FePbRh4SnZn (I-4m2); DFT (PBEsol); net magnetic moment μ: 0.49 μB/atom
Au6Ca2Sb(10-10) surface (P-3m1), 16.5 Å film; HSE06 hybrid DFT; electron work function: 3.79 eV
CTi4 (R-3m); r2SCAN meta-GGA; density of states within about 0.2 eV of the Fermi energy: 0.998 states/eV per atom
BiIn2SbTe6, sheet; r2SCAN meta-GGA (remark: doubtful); CBM depth below vacuum: 4.66 eV
CaK2S4Sn2(010) surface (C2/m), 4.0 Å film; N12-SX; E_vac − E_VBM: 4.87 eV
BaPtS6 (P-1), neutral point defect Pt_S (next to 1 Pt and 1 S), 24-atom cell, from the pure elements; DFT (PBEsol); formation enthalpy: 1.41 eV
chalcopyrite cadmium germanium arsenide; r2SCAN meta-GGA; theoretical highest occupied to lowest unoccupied eigenvalue gap: 0.071 eV
BaNiO6SrU (F-43m); PET-OMat-S (machine-learned potential) (remark: doubtful: the cell and its end members may not have kept one structure); E_mix (ref. Ba2UNiO6 and Sr2UNiO6, both Fm-3m): 4.619 meV per atom